VAlAc2O6 in C2/m by HSE06 -> calculated electronic band gap 2.69 eV